Computed values

Task: estimate the LAK on r2SCAN geometries result for a Zn atom (neighbours O at 1.93, 2.00, 2.06 and 2.11 Å; nearest metal Zn at 2.70 Å; 3.72 Å from the defect) at an O vacancy holding one H (charge 0; as H on metal; the missing O was bonded to 1 Ga and 3 Zn; nearest metals Ga at 2.0 Å, Zn at 2.0 Å, Zn at 2.5 Å, Zn at 2.5 Å and Zn at 2.8 Å) in amorphous Ga-Zn mixed oxide with a molar Ga-to-Zn ratio of 1:2 (remark: not checked against measurements; a learned potential made the glass; the isotropic part lacks core polarization; this form is never the stable one in HSE06).
Answer: isotropic ⁶⁷Zn hyperfine coupling 10.4 MHz, principal ⁶⁷Zn hyperfine value (smallest in size) 9.2 MHz, principal ⁶⁷Zn hyperfine value (middle in size) 9.6 MHz and principal ⁶⁷Zn hyperfine value (largest in size) 12.5 MHz

Q: What does optB88-vdW//rev-vdW-DF2 give for SiH4 adsorbed on Si-terminated CoSi2(111) with 2.7 Cp groups per nm² adsorbed beforehand (supercell area of 1.49 nm²) (remark: the same calculation in rev-vdW-DF2 missed its lab check on clean surfaces; the search may have missed a lower arrangement of the layer; the clean surface's cell may differ in width)?
A: The change in adsorption energy from the clean surface (positive if weaker) is -0.06 eV.

Q: What does DD-r2SCAN give for Ca on Ga's site next to a vacancy of O in β-Ga2O3 (C2/m) (on the Ga site with 6 O neighbours at a mean 2.00 Å and the O site with 3 Ga neighbours at a mean 1.87 Å, net spin 1 μB at charge 0 and 0 μB at charge -1, in a metastable form at charge 0) (remark: one charge is never the lowest (negative U); the host also self-traps holes; such values missed their lab check)?
A: The vertical emission energy if radiative (hole capture at charge -1) is 1.59 eV and the vertical photoionization energy (hole release from charge 0) is 4.61 eV.

Q: What does HSE06 give for dangling bond on a germanium atom with two Ge and one O nearest neighbors, in the vicinity of the GeO2/Ge(001) interface (0.9 Å into the Ge from interface 1, total charge 0, reaction: Ge• + HF → Ge-F + H) (remark: one path at one site in one model; a route with other bond changes is lower; the path isn't fully converged; more than one step, with one saddle converged; not checked against measurements)?
A: The energy of the transition state relative to the neutral dangling bond alone and HF in the gas is 1.76 eV.

Q: What does r2SCAN ΔSCF on r2SCAN+rVV10 geometries give for a surface Zn atom (bonded to 3 O, and to N of the adsorbate; 1.1 Å below the adsorbate-free surface's top heavy atom) beside the adsorbed product of the step O-H* + In(NMe2)3 → O-In(NMe2)2* + HNMe2 on hydroxyl-terminated wurtzite ZnO(0001) with bridging OH at a surface density of 5.6 nm⁻² (surface coverage 0.92 nm⁻²) (remark: its lab check passed, but had no case like this; the slab has an unscreened polarization field; the product may have lower forms; less sure, as electrons probably drifted into a level that the hole pulls down)?
A: The final-state (screening) part of the Zn 2p3/2 shift (relative to the substrate's own line) is 0.00 eV.

Q: What does rev-vdW-DF2//r2SCAN+rVV10 give for the reaction Br* + H* → HBr(g) (recombinative desorption) at the two atoms of the upper terrace's last dimer (Si-Br and Si-H) on otherwise clean Si(001)-(2×1) with rebonded SB step edges (4.73 nm² supercell) (remark: r2SCAN+rVV10 missed its lab check on barriers; a lower path may exist; no saddle was found; other bonds change too; the steps were kept buckled, though a level form with spins is lower in some methods)?
A: The activation barrier is 2.62 eV.

Q: What does DD-PBE0 on HSE06 geometries give for a Bi_Zr center in m-ZrO2 (0 charge state, S = 1/2, symmetry close to C1) (remark: this charge is never the stable one)?
A: The net spin on all the Bi atoms is 0.23 electrons, the net spin on all the O atoms is 0.75 electrons and the net spin on all the Zr atoms is 0.02 electrons.

Task: estimate the r2SCAN + one-dimensional multiphonon theory with HSE06 coupling result for the C_i–Sc_Si center in 4H-SiC (quasi-cubic (k) Si site, total magnetic moment 1 μB for q = 0 and 0 μB for q = -1, metastable configuration for q = -1) (remark: from an extrapolated curve; other routes probably dominate; such values missed their lab check badly, and real capture can be far faster).
Answer: direct multiphonon capture cross-section at 300 K (hole capture at charge -1) 1.1e-18 cm²

Task: estimate the r2SCAN+rVV10 result for the reaction O-Si(NMe2)3* + NH3 → O-Si(NH2)(NMe2)2* + HNMe2 (co-reactant's ligand exchange; following O-H* + Si(NMe2)4 → O-Si(NMe2)3* + HNMe2; the grafted Si is bonded to one O of the surface) on α-cristobalite SiO2(101) at a hydroxyl coverage of 4.9 nm⁻² (one OH per silanol Si) (cell area 1.63 nm²).
Answer: zero-point correction to the activation barrier (from the adsorbed state) 0.12 eV, zero-point correction to the transition-state energy (relative to the separated reactants) 0.20 eV, zero-point correction to the adsorption energy before reaction 0.08 eV and zero-point correction to the reaction energy (from the separated reactants to the separated products) 0.06 eV

Q: What does r²SCAN give for an In atom (bonded to 5 O; 3.43 Å from the defect) at interstitial H (charge +1; as a hydroxyl; nearest metals Zn at 2.4 Å, Zn at 2.6 Å, In at 2.7 Å, In at 2.9 Å and In at 2.9 Å) in amorphous In-Zn mixed oxide with a molar In-to-Zn ratio of 2:1 (remark: not checked against measurements; a learned potential made the glass; without the cell's charged background, about 0.2 eV higher per unit of positive charge; with the core hole its sign may differ)?
A: The initial-state In 1s binding-energy shift (relative to its element's mean in the defect-free film) is 0.38 eV and the initial-state In 1s binding-energy shift (relative to the same atom without the defect) is 0.02 eV.

Task: estimate the PBEsol on HSE06 geometries result for C on O's site next to F on O's site in α-Al2O3 (R-3c) (charge 0, spin 1/2, about C1 symmetry, nucleus: Al with 4 O at 1.79 to 1.98 Å and 1 C at 1.93 Å, 1.93 Å from the atom with the most spin).
Answer: quadrupole coupling eQVzz/h of ²⁷Al -13.7 MHz and net spin on the atom (in its Voronoi cell) 0.020 electrons

Q: What does optB88-vdW//rev-vdW-DF2 give for the reaction Mo(PF3)* → Mo* + PF3* on Mo/N-terminated β-Mo2N(001) (remark: the same calculation in rev-vdW-DF2 missed its lab check; further bonds break past the saddle; the top lies below the separated reactants or products)?
A: The activation barrier from the adsorbed reactant is 0.19 eV.

Task: estimate the HISS + transition-state theory with r2SCAN prefactors result for interstitial hydrogen in amorphous indium aluminum zinc oxide (In:Al:Zn = 3:1:2) (number of atoms: 154, sample index: 6) (remark: a learned potential made the glass; the activation energy is too high, to judge by measurements on In-Ga-Zn oxides).
Answer: log10 of the defect's diffusivity in cm²/s (charge +1, at 100 °C) -16.4, log10 of the defect's diffusivity in cm²/s (charge +1, at 200 °C) -13.3, log10 of the defect's diffusivity in cm²/s (charge +1, at 300 °C) -11.2 and log10 of the defect's diffusivity in cm²/s (charge +1, at 400 °C) -9.8

Task: estimate the r2SCAN ΔSCF on HSE06 geometries result for an O atom (bonded to 1 H at 1.02 Å and 2 Al at 1.77 to 1.83 Å; bonded to the added H; 4.1 Å into the amorphous Al2O3 from the interface) at interstitial H (charge +1; 4.9 Å into the amorphous Al2O3 from the interface) in a stack of amorphous HfO2 on amorphous Al2O3 (remark: atoms' shifts narrowly missed their lab check; one small model of the interface).
Answer: core-level O 1s binding-energy shift (relative to the same atom without the defect) 1.49 eV

Q: What does PBEsol give for a rutile TiO2 supercell (8 formula units) containing 1 oxygen vacancy and 2 Sc substituting for Ti (most stable configuration found, (101)-oriented film pseudomorphic on SnO2, P1 symmetry, axes of the ideal rutile cell) (remark: not checked against measurements; the film keeps a shear from its dopants' order; undoped rutile TiO2 comes out much too soft; includes local shifts around the defects)?
A: The ionic polarization from formal charges is 8.1 μC/cm².

Task: estimate the r²SCAN result for RuSi (Pm-3m) (in tension along [210], other stresses relaxed) (remark: not checked against measurements; approximate; only a few wavevectors were tested).
Answer: true stress at the first instability (by a soft phonon) 18.5 GPa and engineering tensile strain at the first instability 6.8 %

Q: What does ωB97M-V/SMD//B3LYP-D4 give for the reaction of H3PO4 with AlCl2(H2O)–SbH2 (model compound for AlSb) that cleaves the Al–Sb linkage in aqueous solution (3 extra explicit H2O, [etchant] = 1 M, incoming ligand coordinates to the metal first) (remark: this method missed its lab check; the change with temperature is unreliable; the metal has fewer neighbors than in many solids, so may react far more easily than its film; the metal may hold too few waters; ωB97M-V's barriers on metals are below measured ones)?
A: The Gibbs energy barrier at 80 °C (largest rise from the reactants or any minimum reached first) is 37.2 kJ/mol, the log10 of the Eyring rate per bond in s⁻¹ (80 °C, 1 mol/L of etchant) is 7.4, the Gibbs energy barrier at 160 °C (largest rise from the reactants or any minimum reached first) is 55.1 kJ/mol and the log10 of the Eyring rate per bond in s⁻¹ (160 °C, 1 mol/L of etchant) is 6.3.

Q: What does rev-vdW-DF2 give for an ordered monolayer of the phosphonic acid C6H6F9O3P (R-PO(OH)2 → RPO3H* + ½ H2, R = 1H,1H,2H,2H-perfluorohexyl) on bare Rh(111) (2.68 molecules per nm², 1 per cell) (remark: not checked against measurements)?
A: The reaction energy per molecule (from the uncoated surface and the gas, negative if favourable) is -1.68 eV, the reaction energy per area (from the uncoated surface and the gas, negative if favourable) is -4.5 eV/nm² and the work function of the uncoated surface is 5.46 eV.

Task: estimate the PBE0-D3(BJ)//ωB97X-D3(BJ) result for electron-impact cracking of GaCl2(NiPr2) gas to GaCl(NiPr2)⁺ + Cl + 2e⁻ (remark: not checked against measurements).
Answer: thermochemical threshold energy at 0 K 10.76 eV

Q: What does DD-PBE0 on HSE06 geometries give for the Y_Hf–Ti_Hf center in HfO2 (Pca21) (charge 0, spin 1/2, about C1 symmetry, nucleus: Hf with 7 O at 2.04 to 2.22 Å, 3.19 Å from the atom with the most spin) (remark: hardly checked against measurements for such a metal; a lower, rearranged state exists; the electron may be partly the host's own; the isotropic part lacks core polarization)?
A: The isotropic ¹⁷⁷Hf hyperfine coupling a is -5.22 MHz and the axial ¹⁷⁷Hf hyperfine coupling b (A∥ = a + 2b) is -0.19 MHz.

Task: estimate the r²SCAN result for an O atom (bonded to 2 In and 2 Zn; 3.34 Å from the defect) at an O vacancy with one H 2.2 Å away (charge -1; as H on metal; the missing O was bonded to 2 In and 2 Ga; the metals nearest to the vacant site are In at 1.5 Å, Zn at 1.7 Å, In at 2.3 Å, Ga at 2.8 Å and Ga at 3.7 Å) in amorphous In-Ga-Zn oxide (In:Ga:Zn = 4:2:3) (remark: not checked against measurements; a learned potential made the glass; metals trap two of the electrons, and in HSE06 such forms are almost never as stable as charge +1; without the cell's charged background, about 0.2 eV higher per unit of positive charge; with the core hole its sign may differ).
Answer: initial-state O 1s binding-energy shift (relative to its element's mean in the defect-free film) 0.40 eV and initial-state O 1s binding-energy shift (relative to the same atom without the defect) 0.36 eV

Task: estimate the r2SCAN+rVV10//rev-vdW-DF2 result for the reaction Cu(acac)2(g) + 5/2 [AlH(CH3)2]2(g) → CuAl(s) + 2 Al(acac)(CH3)2(g) + 2 Al(CH3)3(g) + 5/2 H2(g) (acac: acetylacetonate) (remark: this method missed its lab check, putting depositions too far uphill).
Answer: electronic reaction energy -3.88 eV, reaction free energy with each gas at 1 bar (200 °C) -5.88 eV, reaction free energy with each gas at 1 bar (300 °C) -6.26 eV and reaction free energy with each gas at 1 bar (400 °C) -6.65 eV

Q: What does LAK on r2SCAN geometries give for an In atom (bonded to 5 O; to 6 O without the defect; 2.54 Å from the defect) at an O vacancy (charge +2; the missing O was bonded to 1 In and 3 Zn; nearest metals Zn at 1.9 Å, Zn at 2.1 Å, In at 2.5 Å, Zn at 2.6 Å and Zn at 3.1 Å) in amorphous In-Ga-Zn oxide (In:Ga:Zn = 2:1:3) (remark: such values missed their lab check, which had only other elements; a learned potential made the glass)?
A: The quadrupole coupling C_Q of ¹¹⁵In is -88 MHz.

Task: estimate the rev-vdW-DF2 result for the band of the O-H stretch of weakly hydrogen-bonded OH bonded to Ga and In (one mode per cell) at the reacting site after the step O-Si(SiCl3)Cl2* + H2O → O-Si(SiCl3)Cl(OH)* + HCl (earlier: Si2Cl6 binds at O-H and loses Cl as HCl; SiCl3 = trichlorosilyl) on amorphous InGaZnO4 with 6.9 OH per nm² (1.2 nm² cell) (remark: such values missed their lab check in r2SCAN+rVV10; one small patch, and a learned potential made the glass; the product may have lower forms).
Answer: harmonic wavenumber 3573 cm-1

Task: estimate the r2SCAN+rVV10 result for a surface N atom (bonded to Si, and to N of the adsorbate; 0.1 Å below the adsorbate-free surface's top heavy atom) beside reacted NF3 (split into N (on N) and 3 × F (on Si)) on clean β-Si3N4(0001) surface (surface coverage 0.67 nm⁻²) (remark: the surface is metastable, as it has a lower form; other products may be lower).
Answer: bond length N-Si 1.98 Å and bond length N-N (to the adsorbate) 1.10 Å

Q: What does HSE06 give for Al-site Zn near the a-Al2O3/a-InGa3Zn2O8 interface (distance to interface 2 = 2.0 Å, in a-Al2O3, O coordination number 4) (remark: one site in one model; a metastable level; involves a charge at which the stack's own anions bond to each other; not converged with the cell's size; this method missed its lab check)?
A: The transition level above valence band of amorphous InGa3Zn2O8 (+1/0) is 1.65 eV, the transition level below conduction band of amorphous InGa3Zn2O8 (+1/0) is 1.21 eV, the transition level above valence band of amorphous Al2O3 (+1/0) is 1.31 eV and the transition level below conduction band of amorphous Al2O3 (+1/0) is 4.13 eV.

Task: estimate the ωB97M-V//r2SCAN+rVV10 result for the reaction Mg* + CNCH3(g) → Mg(CNCH3)* at a top Mg atom (originally bonded to 5 Cl) on (10-14)-oriented MgCl2 surface (1.56 nm² supercell) (remark: not checked against measurements).
Answer: reaction energy of the ligand's uptake -0.84 eV

Q: What does r2SCAN+rVV10//rev-vdW-DF2 give for the reaction W((CH3)3CN)2(N(CH3)2)2(g) → W(s) + 2 CH3C(CH2)CH3(g) + 4 HCN(g) + 5 H2(g) (remark: this method missed its lab check, putting depositions too far uphill)?
A: The electronic reaction energy is 10.14 eV, the reaction free energy with each gas at 1 bar (200 °C) is 1.78 eV, the reaction free energy with each gas at 1 bar (300 °C) is 0.35 eV and the reaction free energy with each gas at 1 bar (400 °C) is -1.10 eV.

Task: estimate the harmonic transition-state theory on r2SCAN+rVV10//rev-vdW-DF2 result for the reaction Co(CO)2(NO)* → Co(CO)2* + NO* on Co(0001) (remark: the same calculation in rev-vdW-DF2 missed its lab check on barriers; a ligand is bound by another atom than usual).
Answer: log10 of the forward rate constant in s⁻¹ (200 °C) 11.7, log10 of the forward rate constant in s⁻¹ (300 °C) 12.1 and log10 of the forward rate constant in s⁻¹ (400 °C) 12.3

Q: What does HSE06-D3(BJ)//r2SCAN+rVV10 give for the reaction AlBr* + F* + HBr(g) → AlBr2* + HF(g) at a top Al atom (originally bonded to 5 F) on alpha-AlF3(11-20) (1.39 nm² supercell) (remark: not checked against measurements; a state may be metastable)?
A: The reaction energy of the ligand's uptake is 0.68 eV.

Task: estimate the r²SCAN result for Sb on Ir's site in IrAl (Pm-3m).
Answer: Bader charge of Sb -0.62 e, magnetic moment of Sb 0 μB, relaxation volume 12.4 Å³, shortest Sb-Al distance 2.71 Å and shortest Sb-Ir distance 3.00 Å

Q: What does rev-vdW-DF2//r2SCAN+rVV10 give for the reaction H2O(g) → OH* + H* (dissociative adsorption; OH goes to the Sn atom and H to the Ge atom) at the two atoms of one dimer (bare Ge and bare Sn) on otherwise H-covered Ge(001)-2×1 (2.56 nm² cell) (remark: not checked against measurements)?
A: The adsorption energy before reaction (negative if bound) is -0.50 eV and the reaction energy (from the separated reactants to the product) is -0.64 eV.